(110)-oriented Hf2VC3 surface (No. 139), 9.0 Å thick by rev-vdW-DF2 => calculated band gap 0.00 eV
Al8PAs3Sb4 (No. 160) by HLE17 => calculated widest gap near the Fermi level 0.933 eV, calculated gap between filled and empty levels 0.933 eV
SrCaAg (No. 107) by EV93 => density of states within about 0.2 eV of the Fermi level 0.913 states/eV per atom, mean Fermi velocity 3.986 10⁵ m/s
(110)-oriented Sc5Ni4Zn surface (No. 123), 8.9 Å thick by LDA => density of states within about 0.2 eV of the Fermi level 0.790 states/eV per atom
(100)-oriented MgPdGa surface (No. 107), 8.1 Å thick by rMS-RPBEl => density of states within about 0.2 eV of the Fermi level 0.343 states/eV per atom
(11-20)-oriented ordered CdS0.6Te0.4 surface (No. 160), 6.4 Å thick by PBEsol => electron affinity 4.00 eV
trirutile Ta2VO6, point defect Li_{V}, 1 out of 4 by HSE06 (remark: not the ground state) => net spin moment of the cell 8 μB, largest spin moment on one atom 2.334 μB
CaNi4Si6 (No. 121), point defect Sb_{Si} (8-fold site), 1 out of 18 by HSE06 => substitution energy 0.81 eV